Computed values

MgNi5Ga2 (space group I4/mmm, #139) by r2SCAN => maximum ρλ over the transport axes 15.4 ×10⁻¹⁶ Ω m²
Ti6WRh5 (space group Cmmm, #65) by r2SCAN => maximum ρλ over the transport axes 12.9 ×10⁻¹⁶ Ω m²
Y3Al5 (space group Cmcm) by r2SCAN => maximum ρλ over the transport axes 28.4 ×10⁻¹⁶ Ω m²
YBiS (space group P4/nmm, #129) by r²SCAN+rVV10 => maximum ρλ over the transport axes 167 ×10⁻¹⁶ Ω m²
CaAu2InGa (space group P4/nmm) by r2SCAN => maximum ρλ over the transport axes 49.7 ×10⁻¹⁶ Ω m²
WCrRh6 (space group P-6m2, #187) by r2SCAN => maximum ρλ over the transport axes 12.4 ×10⁻¹⁶ Ω m²
MnNiAs6 (space group C2/m) by r2SCAN => maximum ρλ over the transport axes 26.0 ×10⁻¹⁶ Ω m²
D022 VAl3 by r2SCAN => maximum ρλ over the transport axes 108 ×10⁻¹⁶ Ω m²